DFT results

| Formula | Space group | Functional | Remark | Result |
|---|---|---|---|---|
| HgSnAs₂ | I4̄2d | Boltzmann equation in r2SCAN+rVV10 | without scattering by electrons | κ_ph anisotropy ratio (max/min, 300 K, r2SCAN-BTE) 1.02; smallest principal value of the lattice thermal conductivity tensor at 300 K from the Boltzmann transport equation with r²SCAN 0.96 W m⁻¹ K⁻¹; directionally averaged lattice thermal conductivity κ_L at 300 K from the r2SCAN phonon BTE 0.97 W m⁻¹ K⁻¹ |
| Ga₄GeSb₂Se | I4̄2m | Boltzmann equation in r2SCAN+rVV10 | - | κ_ph anisotropy ratio (max/min, 300 K, r2SCAN-BTE) 1.10; smallest principal value of the lattice thermal conductivity tensor at 300 K from the Boltzmann transport equation with r²SCAN 9.36 W m⁻¹ K⁻¹; r2SCAN+vdW average phonon linewidth-to-frequency ratio at 300 K 0.9 %; directionally averaged lattice thermal conductivity κ_L at 300 K from the r2SCAN phonon BTE 9.97 W m⁻¹ K⁻¹ |